Fe3MoSi2 (P4/mmm) by DFT-PBEsol (remark: without LO-TO splitting) → top zone-centre optical mode 448 1/cm
Al2SbAs (P4/mmm) by OFR2 → D(E) averaged from about 0.4 eV below to about 0.4 eV above EF 0.443 states/eV per atom
Li2ScBS4 (I-4), on the lattice of Li2AlBS4 by MACE-MPA-0+D3(BJ) (machine-learned potential) → lowest ω_opt(Γ) (< 0 if imaginary) 83.98 1/cm
TaV2TiC4 (R3m) by DFT-r2SCAN → formation enthalpy -0.73 eV per atom
CuGePS (R3m), same cell size and shape as CuGePSe by PBEsol+SOC → computed VBM–CBM gap 0.00 eV
TaNbC2 (P-6m2) by DFT (LDA) → V/N 12.7 Å³/atom
MnCu2SiSe4 (Fmm2) by SevenNet-0 (machine-learned potential) → Hill shear modulus 15.64 GPa, Young's modulus (Voigt–Reuss–Hill average) 43.17 GPa, highest phonon frequency at q = 0 for the cell used in the calculation 367.1 1/cm, isotropic Poisson ratio (VRH) 0.381, longitudinal wave speed cL in a polycrystal 4.050 km s⁻¹, polycrystalline shear wave velocity 1.778 km s⁻¹
Li4NI (P4/nmm) by r²SCAN+D3(BJ) → conduction-band effective mass 0.31 m_0
In3AuP2Te2 (P-4m2) by HISS+SOC → computed minimum vertical band gap 0.401 eV, directional harmonic mean hole mass ⟨1/mh*⟩⁻¹ 0.102 m_0
AlNiRhTi (F-43m) by DFT-PBEsol (remark: without LO-TO splitting) → top zone-centre optical mode 315 1/cm
InSc4GeC2 (P-6m2) by SevenNet-l3i5 (machine-learned potential) → formation enthalpy -0.63 eV per atom
Al4P2BiSb (P-4m2) by PET-OMAD-S (machine-learned potential) → formation enthalpy -0.21 eV per atom
Ru3Ti2P2 (R3m) by DFT-HSE06 → V/N 13.9 Å³/atom
MgLaNi2P2 (P-3m1) by N12 → D(E) averaged from about 0.2 eV below to about 0.2 eV above EF 0.457 states/eV per atom
Cu4Mo (I4/mmm) by DFT-PBEsol → product of resistivity and electron mean free path along the c direction 17.11 10⁻¹⁶ Ω m²
YCsSe2 (P-3m1) by DFT-PBEsol → C13 20.02 GPa, C33 83.29 GPa, C44 18.58 GPa, isotropic Poisson ratio (VRH) 0.266, longitudinal wave speed cL in a polycrystal 3.627 km s⁻¹, polycrystalline shear wave velocity 2.049 km s⁻¹